At the HSE06 on r2SCAN geometries level, an O atom (bonded to 4 In; 2.66 Å from the defect) at an O vacancy with one H 2.5 Å away (charge -1; as H on metal; the missing O was bonded to 1 In and 3 Zn; the metals nearest to the vacant site are In at 1.6 Å, Zn at 1.8 Å, Zn at 1.8 Å, Zn at 2.1 Å and In at 3.4 Å) in non-crystalline In-Zn oxide of metal composition In:Zn = 1:2 (remark: such values missed their lab check; a learned potential made the glass; it may ionize in a larger cell; metals trap two of the electrons, and in HSE06 such forms are almost never as stable as charge +1) shows a quadrupole coupling C_Q of ¹⁷O of -1.95 MHz.

According to rev-vdW-DF2 on r2SCAN+rVV10 geometries, the reaction Sn-O + H2O → Sn-OH + H-O of one molecule with one Sn-O bond in vitreous SnO2 (at one 2.22 Å bond picked as typical, with the attacked Sn bonded to 7 O, and the leaving O to 3 Sn at angles of 113° and 139° to the bond) (remark: barely checked against measurements; a learned potential made the glass; probably about 0.2 eV too low, to judge by coupled cluster on molecules; the search is unsure in glasses with a metal; the attacked bond doesn't fully break) has a transition-state energy (relative to the free gas and the empty glass) of 2.07 eV.

At the RPBE + harmonic transition-state theory on rescaled rev-vdW-DF2 geometries and vibrations level, O diffusion into the stepped Ir(211) surface (the most weakly bound atom of an adsorbed layer of 15.1 O atoms/nm² (11 per cell), with the others left on the surface, from its most stable site on the surface to that up to 2.15 Å deep) (remark: not checked against measurements) shows a log10 of the rate constant in s⁻¹ (200 °C) of -12.3, a log10 of the rate constant in s⁻¹ (300 °C) of -7.9 and a log10 of the rate constant in s⁻¹ (400 °C) of -4.8.

At the r2SCAN+rVV10 level, an F atom (in F3Si; bonded to Si, and to Ga of the surface) of reacted SiF4 (split into F3Si (on Ga and O) and F (on Ga)) on clean β-Ga2O3(010) surface (coverage 0.73 per nm²) (remark: the surface is metastable, as it has a lower form; other products may be lower) shows a bond length F-Si of 1.63 Å, a bond length F-Ga (to the surface) of 2.13 Å and a height above the adsorbate-free surface's top heavy atom of 1.4 Å.

According to ωB97M-V/SMD//B3LYP-D4, the aqueous cleavage of the Ti-N bond of Ti(NH2)3-NHTi(NH2)3 (a cluster model of a nitrogen-rich nitride of Ti) by H2O2 (keeping its O-O bond) (3 further explicit waters, etchant at 1 mol/L, a path on which the metal first binds the new group) (remark: this method missed its lab check; includes the metal's uptake of water; the metal may hold too few waters; forms with a further bridge, which can be much lower, were left out) has a Gibbs energy of the fourth transition state relative to the separated reactants (Ti-N breaks, 25 °C) of -437.8 kJ/mol.

At the DFT (PBEsol) level, perovskite BaZrO3 with 1 substitutional Zn_Zr and 1 V_O in 8 formula units (lowest arrangement found, stress-free, space group Cm, pseudocubic axes a ≤ b ≤ c) (remark: the same calculation in PBEsol on the r2SCAN+rVV10 structure missed its lab check) shows an optical permittivity along a of 4.87, an optical permittivity along b of 4.87 and an optical permittivity along c of 4.81.

At the DFT (PBEsol) level, Pca21 HfO2 with N replacing 1.56% of the anions and H replacing 1.56% of the anions (stress-free, Hf32O62NH cell, uniform polarization reversal through the tetragonal structure) (remark: not checked against measurements) shows a switching barrier of 76.1 meV per formula unit, an energy of the reversed state relative to the start, with the dopants left in place of 3.0 meV per formula unit and a spontaneous polarization (half the charge switched along c) of 53.1 μC/cm².

At the HSE06-D3(BJ)//r2SCAN+rVV10 level, the etch step (*Ge)(*GeH)2GeF + HF(g) + HF(g) → (*GeH)2GeF2 + *GeH + HF(g) (HF breaking the Ge-Ge back bond, with a second HF as the proton's relay) on Ge(110) surface with each topmost Ge atom bonded to one H atom (1.36 nm² cell) (remark: not checked against measurements) shows a co-adsorption energy of both molecules before reaction (negative if bound) of -0.85 eV, a reaction energy (from the separated reactants to the separated products) of 0.12 eV, a reaction energy (from the separated reactants to the adsorbed products, before desorption) of -0.24 eV and a desorption energy of the gaseous product of 0.36 eV.

According to RPBE on rescaled r2SCAN geometries, interstitial H paired with interstitial O in AlRu [Pm-3m] (CsCl type structure, 108-site supercell, 2.65 Å apart, sharing 1 host neighbour, H beside 2 Ru and 2 Al, O beside 2 Al and 2 Ru) (remark: not checked against measurements) has a binding energy (positive if they attract) of -0.032 eV.

According to HSE06-D3(BJ)//r2SCAN+rVV10 with a CCSD(T) cluster correction, the reaction O-SiH2(NEt2)* + H2O2 → O-SiH2(OOH)* + HNEt2 (co-reactant's ligand exchange; following O-H* + SiH2(NEt2)2 → O-SiH2(NEt2)* + HNEt2; the grafted Si is bonded to one O of the surface) on α-cristobalite SiO2(101) surface with 4.9 single silanol groups/nm² (1.63 nm² cell) (remark: not checked against measurements) has an adsorption energy before reaction (negative if bound) of -0.63 eV.

At the HSE06 at r2SCAN's lattice level, the Ga–Si complex (Ga(Si)–Si(C)) in 4H-SiC [P63mc] (4H polytype, charge 0, Cs symmetry) shows a mean distance from Si to 3 Si neighbours (for the defect's Si) of 2.153 Å.

At the DFT (r2SCAN) level, the B–Ca complex (B(Ga)–Ca(Ga)) in GaN (charge -1, Cs symmetry, local vibrational mode: the 5th highest of 8 found about its light atoms, mostly of atoms other than the defect's B, in a phonon gap) (remark: its lab check passed, but had no case like this; the structure may be metastable in r2SCAN) shows an isotope shift of the harmonic wavenumber (¹⁵N in place of ¹⁴N at an N 1.46 Å from the defect's B) of -8.1 cm-1.

At the HSE06 on r2SCAN geometries level, an O atom (bonded to 3 In and 1 Zn; 3.39 Å from the defect) at interstitial H (charge +1; as a hydroxyl; nearest metals In at 2.6 Å, In at 2.7 Å, In at 2.8 Å, In at 2.9 Å and Ga at 3.1 Å) in amorphous InGaZnO_x (In/Ga/Zn molar ratio 4/2/3) (remark: such values missed their lab check; a learned potential made the glass) shows a quadrupole coupling C_Q of ¹⁷O of -2.59 MHz.

According to r2SCAN+rVV10 on rescaled rev-vdW-DF2 geometries, atomic B on the Al-terminated γ-TiAl(110) surface (indices of the four-atom cell, 1.5 B atoms/nm², most stable site) (remark: the same calculation in rev-vdW-DF2 missed its lab check on pure metals; the slab may have a lower magnetic state) has an adsorption energy (B taken from gaseous BH3 minus 3/2 H2, negative if exothermic) of -0.33 eV.

At the r2SCAN-D4//ωB97X-D3(BJ) level, the gas-phase dissociative ionization e⁻ + Ni(NMe2) → Ni + NMe2⁺ (rearranged) + 2 e⁻ (remark: not checked against measurements; the double hybrid and the other functionals disagree; an electronic state is unsure) shows a thermochemical threshold energy at 0 K of 8.34 eV.

According to PBE0-D3(BJ)/SMD//B3LYP-D4 with no outer waters, the aqueous conversion of [CuI2(H2O)3] (square pyramidal, doublet) to [CuI2(H2O)4] (octahedral, doublet) (balanced by liquid water) (remark: not checked against measurements) has a standard Gibbs energy change at 25 °C of 12.4 kJ/mol.